Within r2SCAN, an In atom (bonded to 6 O; 3.27 Å from the defect) at interstitial H (charge +1; as a hydroxyl; nearest metals Ga at 2.4 Å, Ga at 2.5 Å, In at 2.6 Å, Ga at 2.9 Å and In at 3.3 Å) in a-In-Ga-O (cation ratio In:Ga = 1:2) (remark: such values missed their lab check, which had only other elements; a learned potential made the glass; includes a lasting rearrangement of the glass) is found to have a ¹¹⁵In nuclear quadrupole coupling constant (C_Q) of 195 MHz and an EFG asymmetry parameter η of 0.27.
Substitutional chromium in Ge (at the measured lattice, charge -1, spin 3/2, about C3v symmetry, nucleus: Ge with 3 Ge at 2.42 to 2.46 Å and 1 Cr at 2.46 Å, 2.46 Å from the atom with the most spin, mean of 3 alike) was studied in DD-PBE0 on HSE06 geometries (remark: may be spin-contaminated; sensitive to the k-mesh), where its spin-up minus spin-down electron count in the atom's Voronoi cell equals -0.082 electrons.
Within r2SCAN+rVV10, a free-standing (100) slab of polar orthorhombic (Pca21) ZrO2 with 6 cation layers (polar axis c, 1×2 cell, bare, doped with 1 Ce for Zr per 51 Å² cell, dopants in the outermost cation layer) (remark: not checked against measurements) is found to have a solution energy per Ce, taking up fluorite CeO2 and giving off monoclinic ZrO2 of -0.120 eV per Ce and a change in vacuum-level discontinuity on dopant incorporation (surface near the dopants minus remote surface) of -0.20 eV.
Within PBE0-D3(BJ)/SMD//B3LYP-D4 with no outer waters, [Ge(C3H2O4)(OH)4]²⁻(aq) + C3H4O4(aq) ⇌ [Ge(C3H2O4)2(OH)2]²⁻(aq) + 2 H2O (ligand, in any protonation state: malonate) (remark: not checked against measurements, and ωB97M-V/SMD's mean absolute error on binding constants is 9.3 log units) is found to have a decimal logarithm of the equilibrium constant K at 25 °C of 9.2.
Within RPBE on r2SCAN geometries, Co impurity in trigonal Al3Ni2 (P-3m1) (rich limits set by the pure elements or spontaneous vacancies, ignoring other compounds) (remark: the same calculation in r2SCAN missed its lab check) is found to have a Ni-rich equilibrium activation enthalpy of diffusion via V_Ni, with its most stable site as the zero of energy of 4.45 eV and an Al-rich equilibrium activation enthalpy of diffusion via V_Ni, with its most stable site as the zero of energy of 2.96 eV.
Within r2SCAN on r2SCAN+rVV10 geometries, an O atom (in O2S; bonded to S, and to Si of the surface) of reacted SO2 (turned into CH3O2S (with CH3 from the slab, on Si)) on α-cristobalite SiO2(101) with 2.4 OSiMe3 and 2.4 OH per nm² (coverage 0.61 per nm²) (remark: one of several forms of this termination; other products may be lower) is found to have a ground-state q_Bader(O) of -1.43 e, a Bader charge of O with the core hole (hole charge included) of -0.83 e and a Bader electrons gained by the adsorbate upon core-hole creation (overestimates the charge transfer) of 0.31.
Within RPBE//r2SCAN+rVV10, the reaction CoCp(CO)2 → Co(C5H5)(CO)* + CO* (dissociative adsorption) on bare TiN(100) (1.16 nm² cell) (remark: r2SCAN+rVV10 missed its lab check on barriers; its electronic state is in doubt) is found to have a forward reaction barrier from the adsorbed state of 0.34 eV, a transition-state energy relative to the separated reactants of 0.76 eV, a reverse reaction barrier of 0.06 eV and an effective energy barrier (largest climb from any state to any later state on the path) of 0.76 eV.
SiI3 transfer from adsorbed cyclo[CH(SiI3)CHCHCHCH] to the Si-terminated C49-TiSi2(021) surface (axes a < c < b) to leave adsorbed Cp was studied in harmonic transition-state theory on optB88-vdW//rev-vdW-DF2 (remark: the same calculation in rev-vdW-DF2 missed its lab check on barriers; the surface itself rearranges; an adsorbate has partly split), where its log10 of the reverse reaction rate per site in s⁻¹ at unit coverages and 300 °C equals -0.6.
Within HISS, interstitial In near the a-SiO2/a-InGaZnO4 interface in structure model 2 (3.7 Å into the amorphous SiO2 from interface 2, bonded to 4 O at charge +3, bonded to 1 O at charge +1) (remark: one site in one model; shallow levels aren't counted; includes a wider rearrangement of the stack) is found to have a stable defect charge at EF − EV = 0, with EV that of a-InGaZnO4 of 3 e and a stable charge q with the Fermi energy at the amorphous InGaZnO4 conduction-band edge of 1 e.
Within RPBE on r2SCAN geometries, In-for-W substitution in amorphous WSi2 (mean over sites) (remark: not checked against measurements; a learned potential made the glass) is found to have an E_sub (vs. bulk In and bulk W) of 2.42 eV.
Within r2SCAN+rVV10, polar orthorhombic (Pca21) ZrO2 with La on 6.25% of the cation sites and compensating vacancies on 1.56% of the O sites ((111) film at -2% biaxial strain, one quasi-random Zr30La2O63 cell, uniform polarization reversal through the tetragonal structure) (remark: not checked against measurements; the tetragonal structure is distorted; the reversed state isn't stable) is found to have an activation energy to reach the tetragonal phase of 7.8 meV per formula unit.
Within G0W0@ωB97X-D3(BJ)//ωB97X-D3(BJ), gaseous SiN (name: silicon mononitride) (remark: not checked against measurements) is found to have a vertical ionization energy from occupied level 1 (counted from the HOMO, degenerate levels as one) of 10.3 eV, a vertical ionization energy from occupied level 2 (counted from the HOMO, degenerate levels as one) of 10.9 eV, a vertical ionization energy from occupied level 3 (counted from the HOMO, degenerate levels as one) of 11.9 eV, a vertical ionization energy from occupied level 4 (counted from the HOMO, degenerate levels as one) of 13.6 eV, a vertical ionization energy from occupied level 5 (counted from the HOMO, degenerate levels as one) of 14.7 eV and a vertical ionization energy from occupied level 6 (counted from the HOMO, degenerate levels as one) of 23.2 eV.